Simulation summary

formula; symmetry; system; functional; difference in reflectivity between polarization directions at a wavelength of 1064 nm [points]
Mg3Zr4N7; Cmmm; wavelength: 1064, thickness: 10; PBEsol; 56